Computed values

1. Rh2ZnAl (P4/mmm): PET-MAD-S 1.6 (machine-learned potential) Voigt–Reuss–Hill shear modulus 100.2 GPa, E_VRH 253.8 GPa, C11 303.9 GPa, C12 120.8 GPa, C13 123.0 GPa, C33 289.3 GPa
2. HfVC (Pmn21): PET-OMat-S (machine-learned potential) Voigt–Reuss–Hill shear modulus 101.0 GPa, E_VRH 257.3 GPa, Poisson's ratio (Voigt–Reuss–Hill average) 0.274, longitudinal wave speed cL in a polycrystal 5.757 km s⁻¹, S-wave velocity of the polycrystalline material 3.213 km s⁻¹, ΘD (elastic) 445.5 K
3. PbTiZn2O6 (R3): SevenNet-l3i5+D3(BJ) (machine-learned potential) Voigt–Reuss–Hill shear modulus 56.75 GPa, E_VRH 152.6 GPa, C11 266.7 GPa, C12 143.8 GPa, C13 112.4 GPa, C33 215.2 GPa
4. TlLiRb2I4 (P2/m): SevenNet-0+D3(BJ) (machine-learned potential) Voigt–Reuss–Hill shear modulus 5.78 GPa, E_VRH 14.83 GPa, Poisson's ratio (Voigt–Reuss–Hill average) 0.282, longitudinal wave speed cL in a polycrystal 2.062 km s⁻¹, S-wave velocity of the polycrystalline material 1.137 km s⁻¹, ΘD (elastic) 109.2 K
5. Pt2LaSrP2 (P-3m1): PET-MAD-S 1.6 (machine-learned potential) Voigt–Reuss–Hill shear modulus 36.57 GPa, E_VRH 95.08 GPa, C11 149.1 GPa, C12 73.48 GPa, C13 45.10 GPa, C33 106.7 GPa
6. IrCoCu2S4 (Pm): GGA-PBEsol Voigt–Reuss–Hill shear modulus 31.64 GPa, E_VRH 87.21 GPa, highest zone-center phonon frequency of the computed cell 443.7 cm⁻¹, ΔE_mix vs. P21/m CuIrS2 and P21/m CuCoS2 12.89 meV atom⁻¹, Poisson's ratio (Voigt–Reuss–Hill average) 0.378, longitudinal wave speed cL in a polycrystal 5.067 km s⁻¹
7. GaAg2SrGe (Imm2): PET-MAD-S 1.6 (machine-learned potential) Voigt–Reuss–Hill shear modulus 27.17 GPa, E_VRH 70.96 GPa, Poisson's ratio (Voigt–Reuss–Hill average) 0.306, longitudinal wave speed cL in a polycrystal 3.775 km s⁻¹, S-wave velocity of the polycrystalline material 1.997 km s⁻¹, ΘD (elastic) 238.2 K
8. Rh3Sc2Ge (R-3m): MACE-MPA-0 (machine-learned potential) Voigt–Reuss–Hill shear modulus 53.81 GPa, E_VRH 143.6 GPa, C11 238.5 GPa, C12 87.88 GPa, C13 99.08 GPa, C33 253.5 GPa
9. GaY4PS2 (P2/m): PET-OMat-S (machine-learned potential) Voigt–Reuss–Hill shear modulus 43.58 GPa, E_VRH 109.7 GPa, Poisson's ratio (Voigt–Reuss–Hill average) 0.258, longitudinal wave speed cL in a polycrystal 5.306 km s⁻¹, S-wave velocity of the polycrystalline material 3.029 km s⁻¹, ΘD (elastic) 353.7 K
10. AlLuB2O6 (R-3): GGA-PBEsol Voigt–Reuss–Hill shear modulus 92.27 GPa, E_VRH 237.1 GPa, C11 388.1 GPa, C12 132.9 GPa, C13 110.3 GPa
11. Mo2Hf2CN3 (P4/mmm): SevenNet-0 (machine-learned potential) Voigt–Reuss–Hill shear modulus 71.70 GPa, E_VRH 199.5 GPa, C11 564.0 GPa, C12 273.4 GPa, C13 148.9 GPa, C33 510.6 GPa
12. AuCaO2 (C2/m): MACE-MPA-0 (machine-learned potential) Voigt–Reuss–Hill shear modulus 30.74 GPa, E_VRH 81.29 GPa, Poisson's ratio (Voigt–Reuss–Hill average) 0.322, longitudinal wave speed cL in a polycrystal 3.906 km s⁻¹, S-wave velocity of the polycrystalline material 2.001 km s⁻¹, ΘD (elastic) 273.4 K
13. GaRhBa (P4/nmm): MACE-MPA-0 (machine-learned potential) (remark: doubtful: it relaxed to a cell whose proportions differ from the given one's by over 8%) Voigt–Reuss–Hill shear modulus 8.62 GPa, E_VRH 20.20 GPa, C11 52.92 GPa, C12 13.49 GPa, C13 4.66 GPa, C33 3.35 GPa
14. SnTaSe2 (P-6m2): MACE-MPA-0 (machine-learned potential) Voigt–Reuss–Hill shear modulus 22.11 GPa, E_VRH 59.01 GPa, C11 116.3 GPa, C12 39.56 GPa, C13 25.39 GPa, C33 122.2 GPa
15. Pt3RuCa2 (R-3m): PET-OMat-S (machine-learned potential) Voigt–Reuss–Hill shear modulus 57.76 GPa, E_VRH 150.8 GPa, highest zone-center phonon frequency of the computed cell 225.0 cm⁻¹, Poisson's ratio (Voigt–Reuss–Hill average) 0.306, longitudinal wave speed cL in a polycrystal 4.266 km s⁻¹, S-wave velocity of the polycrystalline material 2.257 km s⁻¹
16. Ba3Lu2Se6 (I4/mmm): MACE-MPA-0 (machine-learned potential) Voigt–Reuss–Hill shear modulus 10.48 GPa, E_VRH 28.99 GPa, C11 55.09 GPa, C12 46.36 GPa, C13 23.47 GPa, C33 72.97 GPa